DFT results

r2SCAN ΔSCF on r2SCAN+rVV10 geometries predicts that a surface Ga atom (bonded to 3 N, and to Cl of the adsorbate; 1.9 Å below the adsorbate-free surface's top heavy atom) beside reacted SiMe3Cl (split into C3H10OSi (with OH from the slab, with no bond to the surface) and Cl (on Ga)) on GaN(0001) with its top Ga layer fully capped by OH and H₂O in a 3:1 ratio (coverage 0.95 per nm²) (remark: its lab check passed, but had no case like this; the slab has an unscreened polarization field; the surface is metastable, as it has a lower form; other products may be lower) has a final-state (screening) part of the Ga 2p3/2 shift (relative to the substrate's own line) of 0.14 eV.